Computed values

Crystal; Symmetry; System; Theory; Remark; Result
Sc4O3N2; Cmcm; -; r2SCAN; -; "shear elastic modulus 84 GPa; Young's modulus E 220 GPa"
Y5Sn3; P63/mcm; -; r2SCAN; -; "shear elastic modulus 48 GPa; Young's modulus E 116 GPa"
YHf2ZrN5; Cmcm; (001) surface; r2SCAN; -; E_surf 1.75 J/m^2
YPt4Zn; F-43m; -; PBEsol; -; mean atomic volume 17.3 Å3/atom
Ni7Ga2O10; P-1; -; HSE06; -; mean atomic volume 9.5 Å3/atom
Cu2SiSe3; Cc; -; HSE06; -; mean atomic volume 21.0 Å3/atom
Y3GaO6; Cmc21; -; r2SCAN; -; total magnetic moment per atom 0.00 Bohr magnetons per atom
VP2O7; P21; -; r²SCAN+U; the magnetic order is undecided; total magnetic moment per atom 0.10 Bohr magnetons per atom
VCr2; I4/mmm; (110) surface, slab: large; r2SCAN; -; "meta-GGA (r2SCAN) adsorption energy for *Cl -2.55 eV; energy of adsorption of OH (r²SCAN meta-GGA) -2.03 eV; r2SCAN adsorption energy of Cl relative to that of OH -0.52 eV"
NaCa2YO4; I4_1/amd; -; r2SCAN; -; total magnetic moment per atom 0.00 Bohr magnetons per atom
W5Pt2; I4/mmm; no spin; r2SCAN; -; "volumetric mass density 19.74 g/cm3; cohesive energy Ec 7.36 eV/atom; DOS at the Fermi level 0.424 per eV per atom"
CuAgAl (1 0 1); P2/m; -; r2SCAN; -; work function Φ 4.32 eV
Zr5Al13Ge2; I4/m; -; r2SCAN; -; "shear elastic modulus 94 GPa; Young's modulus E 220 GPa"
Mg3In2SnTe8; P-4; -; r²SCAN+rVV10; -; "shear elastic modulus 13 GPa; Young's modulus E 33 GPa"
La4ZnO4TeSe2; I-4m2; -; r2SCAN; -; E_form -2.93 eV/atom
K2TeOF4; Cmcm; -; HSE06; -; calculated band gap 6.41 eV